DFT-r2SCAN run on Zr13Nb3N16 [P-6m2] finished: bulk modulus B_0 = 261 GPa